First-principles data

[HSE06] 4H-SiC (P63mc), F on C's site, 4H polytype, charge 0, spin 1/2, on the quasi-cubic site of C, about Cs symmetry, nucleus: F with 1 Si at 1.65 Å, part of the defect, 2.27 Å from the atom with the most spin (remark: in a test radical the isotropic part was over 25% off the all-electron value): principal value of A(¹⁹F) with the smallest magnitude = 144 MHz, intermediate-magnitude principal value of the ¹⁹F hyperfine tensor = 145 MHz, largest-magnitude ¹⁹F HFC tensor principal component = 192 MHz, core contribution to the ¹⁹F Fermi-contact hyperfine coupling = -7.21 MHz
[HSE06] monoclinic hafnium dioxide, F_O-V_O complex, charge -2, spin 1/2, on the O site with 4 Hf at a mean 2.20 Å and the O site with 3 Hf at a mean 2.08 Å, about C1 symmetry, nucleus: F with 3 Hf at 2.11 to 2.25 Å, part of the defect, 3.77 Å from the atom with the most spin (remark: in a test radical the isotropic part was over 25% off the all-electron value): principal value of A(¹⁹F) with the smallest magnitude = 0.22 MHz, intermediate-magnitude principal value of the ¹⁹F hyperfine tensor = 3.64 MHz, largest-magnitude ¹⁹F HFC tensor principal component = 6.22 MHz, core contribution to the ¹⁹F Fermi-contact hyperfine coupling = 0.13 MHz
[HSE06] indium gallium zinc oxide (InGaZnO4) (P2/m), Sn_Ga-F_i complex, Ga and Zn ordered in rows, charge +1, spin 1/2, about Cs symmetry, nucleus: F with 2 Zn at 1.95 Å and 1 Sn at 2.07 Å, part of the defect, 2.29 Å from the atom with the most spin (remark: in a test radical the isotropic part was over 25% off the all-electron value): principal value of A(¹⁹F) with the smallest magnitude = 58.3 MHz, intermediate-magnitude principal value of the ¹⁹F hyperfine tensor = 58.8 MHz, largest-magnitude ¹⁹F HFC tensor principal component = 191 MHz, core contribution to the ¹⁹F Fermi-contact hyperfine coupling = -27.5 MHz
[HSE06] alpha-quartz SiO2 (P3221), N on O's site next to interstitial F, charge +1, spin 1/2, about C1 symmetry, nucleus: F with 1 N at 1.33 Å, part of the defect, 1.33 Å from the atom with the most spin (remark: in a test radical the isotropic part was over 25% off the all-electron value): principal value of A(¹⁹F) with the smallest magnitude = -139 MHz, intermediate-magnitude principal value of the ¹⁹F hyperfine tensor = -186 MHz, largest-magnitude ¹⁹F HFC tensor principal component = 855 MHz, core contribution to the ¹⁹F Fermi-contact hyperfine coupling = -215 MHz
[HSE06] diamond cubic Si (Fd-3m), Au on Si's site next to interstitial F, charge 0, spin 1, about Cs symmetry, nucleus: F with 1 Si at 1.62 Å, part of the defect, 3.01 Å from the atom with the most spin (remark: the ground state is unsure; in a test radical the isotropic part was over 25% off the all-electron value): principal value of A(¹⁹F) with the smallest magnitude = -5.63 MHz, intermediate-magnitude principal value of the ¹⁹F hyperfine tensor = -8.66 MHz, largest-magnitude ¹⁹F HFC tensor principal component = -12.7 MHz, core contribution to the ¹⁹F Fermi-contact hyperfine coupling = -4.56 MHz